First-principles data

Q: What does r²SCAN+rVV10 give for Cs2ZrP2 (Ibam)?
A: The hole effective mass along the c axis is 0.21 m0, the effective hole mass parallel to b is 0.83 m0 and the hole eff. mass (a direction) is 2.5 m0.